{"formula": "slab model of the orthorhombic Pca21 ZrO2 (111) surface (free-standing, 5 cation layers)", "case": "polar axis c, in-plane lattice relaxed, with areas as cut, with 1 × (OH⁻ added on the positive face and H⁺ added on the negative face) per 46 Å² cell", "xc": "r2SCAN+rVV10", "remark": "not checked against measurements; sensitive to the arrangement of H", "vacuum level of the positively polarized surface relative to the negatively polarized surface [eV]": -0.04, "Δ(E_vac − E_VBM) relative to the bare film (bulk VBM, mean of the two faces) [eV]": -0.93}
{"formula": "a free-standing (011) film of 8 cation layers cut from polar orthorhombic (Pca21) HfO2", "case": "polar axis c, with 1 H2O taken up on each face and 1 × (H⁺ taken off on the positive face and H⁺ added on the negative face) per 37 Å² cell", "xc": "PBEsol on r2SCAN+rVV10 geometries", "remark": "not checked against measurements; sensitive to the arrangement of H", "vacuum level of the positively polarized surface relative to the negatively polarized surface [eV]": 0.26}
{"formula": "slab model of the orthorhombic Pca21 Hf0.5Zr0.5O2 (001) surface (free-standing, 6 cation layers)", "case": "[001] polar axis, alternating Hf/Zr cation planes, OH⁻ adsorption on the positive face and H⁺ adsorption on the negative face, 1 of each per 53 Å² (1×2) cell", "xc": "HSE06 on r2SCAN+rVV10 geometries", "remark": "not checked against measurements; sensitive to the arrangement of H", "vacuum level of the positively polarized surface relative to the negatively polarized surface [eV]": 1.10}